HISS predicts that a (0 1 0) slab of orthorhombic TaW3Mo4 intermetallic (Immm) (slab thickness = 8.9 Å) has a calculated energy band gap of 0.00 eV.